According to RPBE//rev-vdW-DF2, the surface reaction Hf(NH2)Cl3(ads) → Hf(HCl)(NH)Cl2(ads) on HfN(100) with Hf/N termination (remark: this method puts whole depositions too far uphill; the program warned about an electronic state) has a surface reaction energy ΔE, each adsorbate in its own cell of 2.84 eV.
At the rev-vdW-DF2//r2SCAN+rVV10 level, the reaction AcOH → OAc* + H* (by O-H scission; AcOH = acetic acid) on bare W(110) (1.13 nm² cell) (remark: not checked against measurements) shows a final-state energy with products adsorbed, relative to reactants at infinite separation of -2.72 eV.
At the RPBE//rev-vdW-DF2 level, the reaction Sc(C2H5)Cp2* + H* → ScCp2* + C2H6* on Al/Sc-terminated Al3Sc(111) (remark: this method puts whole depositions too far uphill) shows a surface reaction energy ΔE, each adsorbate in its own cell of -0.90 eV.
According to r2SCAN+rVV10, the reaction [C2H5O]* + Ru(tmm)(CO)3 → [C2H5O]Ru(tmm)(CO)2* + CO (Ru(tmm)(CO)3 = tricarbonyl(trimethylenemethane)ruthenium) at a full inhibitor layer of ethanol (bound by EtOH + OH* → C2H5O* + H2O; 5.6 per nm²), less one molecule per cell, on Cu2O(100) with 5.6×10¹⁴ cm⁻² bridging OH (copper native oxide model) (1.43 nm² cell) (remark: not checked against measurements; a surface atom is drawn up, over an unknown barrier) has a final-state energy with products adsorbed, relative to reactants at infinite separation of 1.53 eV and an overall reaction energy, separated reactants to separated products of 2.88 eV.
According to RPBE//rev-vdW-DF2, the reaction CH2C(O)CHC(CH2)O* → CH2C(O)CHC(CH)O* + H* on Rh(111) precovered with 4.0 N per nm² (1.01 nm² cell) (remark: not checked against measurements) has a surface reaction energy ΔE, each adsorbate in its own cell of 0.75 eV.
At the optB88-vdW//rev-vdW-DF2 level, decomposition of surface-bound CN into carbon and N adatoms on Ru(0001) (remark: not checked against measurements) shows a surface reaction energy ΔE, each adsorbate in its own cell of -0.90 eV.
According to optB88-vdW//rev-vdW-DF2, *SiBrI3 → *SiI3 + *Br on C54-TiSi2(111) (Si-terminated) (remark: not checked against measurements) has a surface reaction energy ΔE, each adsorbate in its own cell of -1.05 eV.
According to r2SCAN+rVV10//rev-vdW-DF2, the reaction CHCCHCC* → CCCHCC* + H* on Al/Rh-terminated RhAl(110) (remark: not checked against measurements) has a surface reaction energy ΔE, each adsorbate in its own cell of 0.28 eV.